First-principles data

H-covered Si(001)-2×1, strained by −1.5% in its plane, neutral Te atom on Si's site, 2.29 nm² cell | RPBE//r²SCAN+rVV10 (remark: r2SCAN+rVV10 missed its lab check; includes a rearrangement of the surface) | third-layer segregation energy under a dimer row, referenced to the ninth layer, negative if favourable: -0.31 eV